Computed values

[r2SCAN] V_O–2H complex near the interface of a-Al₂O₃ on a-InGaZn₄O₇, 0.7 Å into the amorphous Al2O3 from interface 1 (remark: one site in one model; one charge is only metastable; the passivant doesn't stay bonded at the defect; includes a wider rearrangement of the stack; the same calculation in HSE06 missed its lab check): +4/+2 CTL referenced to the VBM of amorphous InGaZn₄O₇ = 1.75 eV
[DD-PBE0] N on O's site in amorphous In2O3, at an O site originally bonded to In at 2.02 Å, In at 2.10 Å, In at 2.16 Å (remark: a learned potential made the glass; not checked against measurements, and a related check on crystals missed; one site in one model): trap depth Ec − Et (+/−) = 0.46 eV, trap level Et − Ev (+/−) = 2.29 eV
[HSE06 (relaxed in HSE06) + transition-state theory with r²SCAN prefactors] oxygen vacancy (V_O) in amorphous indium gallium zinc oxide with In:Ga:Zn = 4:1:1, 174-atom sample no. 7 (remark: a learned potential made the glass; not checked against measurements; the highest saddle's energy is only estimated): log D (base 10, D in cm²/s) for the +2 charge state at 100 °C = -21.0, log D (base 10, D in cm²/s) for the +2 charge state at 200 °C = -17.0, log D (base 10, D in cm²/s) for the +2 charge state at 300 °C = -14.4, log D (base 10, D in cm²/s) for the +2 charge state at 400 °C = -12.6
[rev-vdW-DF2 on r²SCAN+rVV10 geometries] Hf₂Si₂O₅N₂ glass, reaction Hf-N + H2O → Hf-OH + H-N of one molecule with one Hf-N bond, at one 2.01 Å bond picked for a low transition state, with the attacked Hf bonded to 3 O and 2 N, and the leaving N to 4 Hf at angles of 96°, 103° and 151° to the bond (remark: barely checked against measurements; a learned potential made the glass; other bonds change too; probably about 0.2 eV too low, to judge by coupled cluster on molecules; the search is unsure in glasses with a metal; the attacked bond doesn't fully break): relative TS energy ΔETS (w.r.t. the gas-phase reactant and guest-free glass) = -0.53 eV, Ea (from the molecule's lowest state next to the bond) = 0.15 eV
[scalar-relativistic CCSD(T)] isolated system of one neutral niobium atom and one neutral iodine atom, lowest electronic state found, spin-unrestricted (remark: unlike r2SCAN's): N↑ − N↓ at 0.6 Å separation = 2, N↑ − N↓ at 1 Å separation = 0.00, N↑ − N↓ at 1.1 Å separation = 0.00, N↑ − N↓ at 1.5 Å separation = 2, N↑ − N↓ at 1.6 Å separation = 2, N↑ − N↓ at 1.8 Å separation = 2
[r²SCAN on HSE06 geometries] α-quartz SiO₂ (P3₂21), Al–N complex (Al_Si–N_O), charge 0, spin 1, about C1 symmetry, nucleus: O with 2 Si at 1.59 to 1.62 Å, 2.68 Å from the atom with the most spin: oxygen-17 quadrupole coupling constant (QCC) = -4.96 MHz, atomic spin population (Voronoi partitioning) = 0.042 electrons
[r²SCAN-D4//ωB97X-D3(BJ)] gaseous Ti(OtBu)2, name: bis(tert-butoxo)titanium (remark: the singlet is spin-contaminated, so the true gap is probably about twice this): singlet–triplet electronic energy gap (ES − ET) = 0.42 eV
[HISS] an O vacancy with added H and F near the interface of amorphous HfO2 on amorphous InGaZn4O7, 0.6 Å into the amorphous InGaZn4O7 from interface 1 (remark: one site in one model; not checked against measurements): binding energy (positive if bound) relative to a free H atom and a free F atom (charge +1 before and after) = 5.92 eV, binding energy (positive if bound) relative to a free H atom and a free F atom (charge 0 before and after) = 7.87 eV
[HSE06 on r²SCAN geometries] Ga₂O₃ in the amorphous phase, Ga atom (bonded to 4 O at 1.83 to 1.87 Å) (the 2nd highest in coupling of 3 such), defect-free, quenched sample 4 (remark: such values missed their lab check; a learned potential made the glass): ⁷¹Ga quadrupolar coupling constant C_Q = 13.8 MHz
[PBE0-D3(BJ)] gas-phase reaction Cu(OtBu) → Cu(OH) + Me2C=CH2 (remark: not checked against measurements): one-step enthalpic barrier at 298 K = 210.6 kJ mol⁻¹, activation entropy ΔS‡ at T = 298 K and p = 1 bar for a single step = 2 J/(mol K)
[ωB97M(2)//PBE0-D3(BJ)] gas-phase reaction Rh(MeCp)(C2H4)2 + H2 → RhH(C2H4)2 + MeCpH (remark: not checked against measurements; the saddle lies below the separated products; oxidative addition wasn't searched): single-step enthalpy barrier at 298 K from separated reactants = 184.3 kJ mol⁻¹
[optB88-vdW//rev-vdW-DF2] reaction Mo(CH2CHCH2)Cp(CO)2* → Mo(CH2CHCH2)(CO)2* + (Cp)* on Mo(110) precovered with 11.4 H per nm², 1.75 nm² cell (remark: the same calculation in rev-vdW-DF2 missed its lab check on clean surfaces' barriers; an adsorbed state may be short-lived; a lower path may have been missed; only an estimate, as no saddle converged; DFT didn't follow the whole path): activation barrier relative to the adsorbed reactant = 3.52 eV